* intergranular diffusion of magnesium along the Σ3(111)[1-10] symmetrical tilt boundary of bcc molybdenum: PBEsol (remark: the same calculation in r2SCAN missed its lab check) migration barrier of the Mg_Mo–V_Mo complex in the [1-10] direction 1.58 eV, migration barrier of the Mg_Mo–V_Mo complex in the [11-2] direction 1.58 eV, migration energy of the Mg interstitial or interstitialcy along [1-10] 1.72 eV, migration energy of the Mg interstitial or interstitialcy along [11-2] 1.72 eV